First-principles data

1. gas-phase ligand exchange between ZrF4 and Al(CH3)2Cl to form ZrClF3 and Al(CH3)2F: collision-limit rate theory on ωB97M-V//ωB97X-D3(BJ) (remark: not checked against measurements; no saddle was found, and the real rate may be far lower; the pair may be trapped as a complex) upper limit to log10 of the reaction efficiency k/k_coll at 100 °C (high-pressure limit) -0.1, upper limit to log10 of the reaction efficiency k/k_coll at 200 °C (high-pressure limit) -0.1, upper limit to log10 of the reaction efficiency k/k_coll at 300 °C (high-pressure limit) -0.1, upper limit to log10 of the reaction efficiency k/k_coll at 400 °C (high-pressure limit) -0.1
2. gas-phase reaction Ru(dmpd)2 → Ru(CH3C(CH2)CHC(CH2)CH2) + Hdmpd, Hdmpd: 2,4-dimethyl-1,3-pentadiene, dmpd: 2,4-dimethylpentadienyl: CCSD(T)//PBE0-D3(BJ) (remark: the same calculation in ωB97M-V missed its lab check on main-group barriers; the saddle lies below the separated products) enthalpy barrier at 298 K for one step 268.7 kJ mol⁻¹
3. BCl* dissociation to B* and Cl* on the Mo(110) surface: optB88-vdW//rev-vdW-DF2 (remark: the same calculation in rev-vdW-DF2 missed its lab check) E_a from the adsorbed reactant 0.42 eV
4. cubic NbC (Fm-3m, No. 225), Cu_i diffusion: PBEsol on r2SCAN geometries (remark: not checked against measurements; the ideal crystal is unstable in this method) barrier to long-range 3D migration 2.46 eV, highest saddle-point energy along the Cu diffusion path relative to bulk Cu 7.98 eV
5. hexagonal SiC (P63mc, No. 186), Te substituting for Si at the (0001) stacking fault, (4,1) in Zhdanov notation,, 4H polytype, Zhdanov notation read toward the Si face, charge state 0, relative to the same defect at the bulk h site: r2SCAN (VASP) (remark: not checked against measurements) site energy at 0.3 Å from the fault center toward the cation face (cubic stacking) -0.267 eV, relative energy of the site in a cubic-stacked layer 2.2 Å from the fault centre towards the anion-terminated face -0.305 eV, segregation energy in a hexagonally stacked layer 2.8 Å from the fault centre towards the cation face -0.160 eV, relative energy of the site in a cubic-stacked layer 4.7 Å from the fault centre towards the anion-terminated face -0.132 eV, relative energy of the site in a cubic-stacked layer 9.8 Å from the fault centre towards the anion-terminated face 0.009 eV
6. bare W(110) surface, reaction Hf(MeCp)2Me(OMe) → C14H19HfO* + H* (by C-H scission; Hf(MeCp)2Me(OMe) = methoxo(methyl)bis(methylcyclopentadienyl)hafnium) at a full inhibitor layer of 3-hexyne (bound by hexyne → C6H9* + ½ H2; 3.4 per nm²), less one molecule per cell,, in-plane cell area 1.48 nm²: r2SCAN+rVV10 (remark: an unconfirmed saddle) net Bader charge of the reacting W atom at the TS 0.25 e, net Bader charge of the reacting C atom at the TS -0.20 e, net Bader charge of the reacting H atom at the TS -0.25 e
7. SiCl3N(C(CH3)(NCH3))(CH3)* → Me-amd* + SiCl3* on Ni-terminated δ-Ni2Si(100) (b < a < c), Me-amd: N,N'-dimethylacetamidinate: r2SCAN+rVV10//rev-vdW-DF2 (remark: the same calculation in rev-vdW-DF2 missed its lab check; DFT didn't follow the whole path; further bonds break past the saddle) E_TS − E(gas-phase reactant) -1.37 eV
8. monoclinic (P21/c) Hf0.5Zr0.5O2 with Gd on 12.5% of the cation sites, Ti on 6.25% of the cation sites and compensating vacancies on 3.12% of the O sites, stress-free, one quasi-random Hf13Zr13Gd4Ti2O62 cell: r2SCAN (remark: not checked against measurements; the polar phase is strongly distorted) energy above the polar orthorhombic phase (Pca2_1) -25.1 meV per formula unit